Formula; Space group; System; Theory; Result
PbLa4Ti4O15; P-3c1; -; r2SCAN; net magnetic moment μ 0.00 μB/atom
Y8Pt8O27; C2; -; r2SCAN; ε_elec from r2SCAN 7.11
Ba2IrB; Cmcm; -; r2SCAN; "r.m.s. velocity on the Fermi surface 4.62 10⁵ m/s; plasma frequency ωp along a 5.47 eV; plasma frequency along the b axis 1.77 eV; Drude plasma frequency for E ∥ c 1.78 eV"
Cu5S2Cl3; C2; -; r2SCAN; net magnetic moment μ 0.00 μB/atom
Fe2BeAs2; P2_1/m; -; r2SCAN; compression modulus 81 GPa
gallium sesquitelluride; I-42d; (1 1 0) surface plane; r2SCAN+rVV10; E_surf 0.51 J m-2
L12 scandium trialuminide; -; (1 1 0) surface plane; r2SCAN; WF 4.00 eV
Mg4B4O; P-3m1; -; r2SCAN; net magnetic moment μ 0.00 μB/atom
Ge2SeS; R3m; temperature: 600, bands: hse06, carriers: holes, doping: 19; strained cells' stresses (r2SCAN+rVV10); P-wave modulus M as provided to AMSET 64 GPa
La3Ga2AlCr2O12; I-42d; -; r2SCAN; mean atomic volume 12.5 Å³ per atom
TiPt5Cd2; P4/mmm; -; r2SCAN; heat of formation -0.65 eV per atom
Pr2CuSn4; Pnma; -; r2SCAN; "width of the photon-energy interval showing hyperbolic behaviour 0.00 eV; C* value in CIELAB colour space 2; CIE 1976 lightness (L*) 78; CIELAB a* 0.00; CIELAB yellow-blue coordinate b* 2; lowest plasma energy Ep over electric-field directions 2.54 eV"